PBE gives rhombohedral Al2LaO6Y (No. 155) a lowest zone-center optical phonon frequency (negative if imaginary) of -83.78 cm⁻¹, a mean electronic dielectric constant ε∞ of 4.454, a n_avg (long-wavelength limit, mean over directions) of 2.110 and a Δn (ne − no) of -0.038.

PET-MAD-S 1.6 (machine-learned potential) gives orthorhombic NbSi4Zr (No. 38) a lowest zone-center optical phonon frequency (negative if imaginary) of 132.1 cm⁻¹.

PBE gives half-Heusler PtSnZr a lowest zone-center optical phonon frequency (negative if imaginary) of 160.5 cm⁻¹, a mean electronic dielectric constant ε∞ of 17.44, a n_avg (long-wavelength limit, mean over directions) of 4.177 and a Δn (ne − no) of 0.000.

SevenNet-l3i5+D3(BJ) (machine-learned potential) predicts that trigonal ordered SnS1.75Se0.25 (No. 156) has a lowest zone-center optical phonon frequency (negative if imaginary) of 15.78 cm⁻¹.

SevenNet-0+D3(BJ) (machine-learned potential) predicts that rhombohedral N2RuZr (No. 166) (+1.5% strain applied along the [11-20] axis) has a lowest zone-center optical phonon frequency (negative if imaginary) of -167.0 cm⁻¹.

PW91 gives rutile O2Sn (under uniaxial strain of +1.5% in the [100] direction, other dimensions fixed) a lowest zone-center optical phonon frequency (negative if imaginary) of 118.2 cm⁻¹.

SevenNet-0 (machine-learned potential) predicts that tetragonal Bi2GeTe4 (No. 119) has a lowest zone-center optical phonon frequency (negative if imaginary) of -60.54 cm⁻¹.

PET-OMAD-S (machine-learned potential) gives wurtzite ZnS (P63mc) a lowest zone-center optical phonon frequency (negative if imaginary) of 71.94 cm⁻¹.

PBEsol predicts that hexagonal ordered Ga0.5Al0.5N (No. 187) has a lowest zone-center optical phonon frequency (negative if imaginary) of -287.9 cm⁻¹.

SevenNet-l3i5+D3(BJ) (machine-learned potential) predicts that trigonal AlCu2InO4 (No. 164) has a lowest zone-center optical phonon frequency (negative if imaginary) of 51.49 cm⁻¹.

PET-OMat-S (machine-learned potential) predicts that tetragonal Cd2Co3O5 (No. 119) has a lowest zone-center optical phonon frequency (negative if imaginary) of 49.30 cm⁻¹.

MACE-MPA-0+D3(BJ) (machine-learned potential) gives rhombohedral Al3O6Sc (No. 146) a lowest zone-center optical phonon frequency (negative if imaginary) of 231.0 cm⁻¹.